Computed values

According to a mean-field microkinetic model on rev-vdW-DF2 (worse than guessing on published processes), ruthenium thermal ALD on Ru(0001), metal precursor dicarbonyl(cyclopentadienyl)(ethyl)ruthenium(II), co-reactant N2O (doses: 10 Pa for 2 s then 100 Pa for 10 s, with 5 s purges) (remark: this model missed its lab check; the model has no sink for the precursor's carbon, so any that stays limits growth; self-limited growth) has a net Ru atom uptake per ALD cycle at 400 °C of 3.0 atoms/nm².